First-principles data

Task: estimate the optB88-vdW//rev-vdW-DF2 result for dissociation of adsorbed PH into adsorbed H and adsorbed P on Si-terminated RhSi(011) with the MnP structure (b < a < c setting) (remark: not checked against measurements).
Answer: surface reaction energy ΔE, each adsorbate in its own cell -0.12 eV

Task: estimate the optB88-vdW//rev-vdW-DF2 result for the reaction CHC* → CH* + C* on Ru(0001) precovered with 3.9 CO per nm² (1.02 nm² cell) (remark: not checked against measurements).
Answer: surface reaction energy ΔE, each adsorbate in its own cell -0.18 eV

Q: What does optB88-vdW//rev-vdW-DF2 give for the surface reaction cyclo[CH(CH2CH3)CH2CH2CH2CH2CH2](ads) → cyclo[C(CH2CH3)CH2CH2CH2CH2CH2](ads) + H(ads) on Mo(321) (remark: not checked against measurements)?
A: The surface reaction energy ΔE, each adsorbate in its own cell is -0.37 eV.

Q: What does PBE0-D3(BJ) on r2SCAN+rVV10 geometries give for the reaction Si-O + NH3 → Si-NH2 + H-O of one molecule with one Si-O bond in amorphous silicon oxycarbide with 9% C and no H (modelled as Si42C10O64) (lowest found in a search over such bonds) (remark: the same calculation in r2SCAN+rVV10 missed its lab check on reaction energies; the glass is a bond-switching model)?
A: The reaction energy relative to the gas-phase molecule and the pristine glass (negative = exothermic) is -1.26 eV.

Q: What does RPBE//rev-vdW-DF2 give for the reaction SiOCH3* → CH3O* + Si* on Si-terminated NbSi2(10-12) (remark: not checked against measurements)?
A: The surface reaction energy ΔE, each adsorbate in its own cell is 0.11 eV.

Task: estimate the HSE06-D3(BJ)//r2SCAN+rVV10 result for the reaction [C2H3O2]* + Hf(NO3)4 → NO3* + [C2H3O2]Hf(NO3)3 at a full inhibitor layer of acetic acid (bound by AcOH + NH2* → C2H3O2* + NH3; 4.3 per nm²) on amorphous Si3N4 surface with 4.3 NH2 nm⁻² and 4.3 NH nm⁻² (1.16 nm² cell) (remark: not checked against measurements; its edge-sharing tetrahedra may be unusually reactive; one patch of a glass that a learned potential made; the slab has a lower form).
Answer: ΔE, separated reactants → separated products 1.04 eV

Task: estimate the RPBE//rev-vdW-DF2 result for IrO3(a) → IrO2(a) + O(a) on the Ir(211) facet (remark: this method puts whole depositions too far uphill).
Answer: surface reaction energy ΔE, each adsorbate in its own cell -1.37 eV

Q: What does rev-vdW-DF2//r2SCAN+rVV10 give for the reaction SiMe3(NHSiMe3) → hmds* + H* (by N-H scission, opening one of the surface's Si-O bonds; SiMe3(NHSiMe3) = hexamethyldisilazane) on methyl-terminated amorphous SiO2 with residual OH (2.8 Si-CH3 and 1.4 OH per nm²), a model of SiOCH (1.45 nm² cell) (remark: not checked against measurements; one patch of a glass that a learned potential made; the slab may have a lower form)?
A: The ΔE_r for forming the adsorbed products from the non-interacting reactants is 1.06 eV.